First-principles data

r²SCAN+U with independent particles and r²SCAN+U's gap, where absorption reaches 1 per μm run on perovskite CaMoO₃ (remark: by direct transitions alone, 0.22 eV above the indirect gap) finished: E(α = 1 μm⁻¹) = 1.48 eV
r²SCAN+rVV10 run on SnSb₂Te₄ in R3̄m finished: net magnetic moment μ = 0.00 μB per atom